Calculations on CuInO3 (space group R3m) with r²SCAN yield a bare intraband plasma frequency ħω_p of 1.62 eV, a solar absorptivity of the opaque material of 69 %, a daylight transmittance of a 10 nm film of 63 %, a hyperbolic bandwidth of 0.00 eV and an average interband contribution to Im(ε) in the 800–2500 nm range of 6.3.

With r²SCAN, we obtain for MnNi2PdN (space group P4/mmm) a bare intraband plasma frequency ħω_p of 4.13 eV, a minimum Drude plasma frequency over polarization directions of 4.03 eV, a −Re(ε)/Im(ε) at a wavelength of 633 nm of 0.16, a solar absorptivity of the opaque material of 46 %, a daylight transmittance of a 10 nm film of 30 % and a hyperbolic bandwidth of 0.00 eV.

Calculations on SnZnLaH (space group P4/nmm, no. 129) with r²SCAN yield a bare intraband plasma frequency ħω_p of 2.12 eV, a minimum Drude plasma frequency over polarization directions of 1.50 eV, a first (lowest) plasmon energy of 13.31 eV, a solar absorptivity of the opaque material of 47 %, a daylight transmittance of a 10 nm film of 18 % and a hyperbolic bandwidth of 0.00 eV.

Calculations on Zn$_{5}$Pd$_{2}$Sr$_{5}$ (space group C2/m, no. 12) with r²SCAN yield a bare intraband plasma frequency ħω_p of 3.48 eV, a minimum Drude plasma frequency over polarization directions of 3.09 eV, a first (lowest) plasmon energy of 7.50 eV, a −Re(ε)/Im(ε) at a wavelength of 633 nm of 0.93, a solar absorptivity of the opaque material of 33 % and a daylight transmittance of a 10 nm film of 46 %.

With r²SCAN, we obtain for Al$_{4}$AuPd$_{3}$Y$_{2}$ (space group P$\bar{4}$m2, no. 115) a bare intraband plasma frequency ħω_p of 5.29 eV, a minimum Drude plasma frequency over polarization directions of 4.50 eV, a first (lowest) plasmon energy of 12.70 eV, a −Re(ε)/Im(ε) at a wavelength of 633 nm of 1.2, a solar absorptivity of the opaque material of 31 % and a daylight transmittance of a 10 nm film of 46 %.

With r²SCAN, we obtain for Sn$_{4}$InMg (space group P2$_{1}$/c, no. 14) a bare intraband plasma frequency ħω_p of 6.57 eV, a minimum Drude plasma frequency over polarization directions of 5.83 eV, a first (lowest) plasmon energy of 12.78 eV, a −Re(ε)/Im(ε) at a wavelength of 633 nm of 1.4, a solar absorptivity of the opaque material of 16 % and a daylight transmittance of a 10 nm film of 13 %.

With r²SCAN, we obtain for SnPtNd (space group Pnma, no. 62) a bare intraband plasma frequency ħω_p of 3.48 eV, a minimum Drude plasma frequency over polarization directions of 2.86 eV, a first (lowest) plasmon energy of 13.56 eV, a solar absorptivity of the opaque material of 49 %, a daylight transmittance of a 10 nm film of 36 % and a hyperbolic bandwidth of 0.00 eV.

With r²SCAN, we obtain for ZnPtNi$_{2}$Sc$_{4}$ (space group R$\bar{3}$m, no. 166) a bare intraband plasma frequency ħω_p of 3.60 eV, a first (lowest) plasmon energy of 13.34 eV, a −Re(ε)/Im(ε) at a wavelength of 633 nm of 0.13, a solar absorptivity of the opaque material of 42 %, a daylight transmittance of a 10 nm film of 42 % and a hyperbolic bandwidth of 0.00 eV.